Calculated properties

[HSE06 on r²SCAN geometries] InGaZnO₄ in the amorphous state, H atom (neighbours Zn at 1.68 Å (which has 3 O), In at 1.98 Å (6 O); nearest O at 2.41 and 2.74 Å) at an O vacancy holding one H (charge 0; as H on metal; the missing O was bonded to 2 In, 1 Ga and 1 Zn; nearest metals In at 1.9 Å, In at 2.1 Å, Zn at 2.2 Å, Ga at 3.3 Å and Ga at 3.4 Å) (remark: not checked against measurements; a learned potential made the glass; it may ionize in a larger cell; this form is never the stable one in HSE06): ¹H Fermi contact hyperfine coupling = 10.7 MHz, ¹H hyperfine coupling tensor principal component (smallest in magnitude) = 10.1 MHz, principal ¹H hyperfine coupling constant of intermediate magnitude = 10.2 MHz, largest-magnitude eigenvalue of the ¹H hyperfine matrix = 11.9 MHz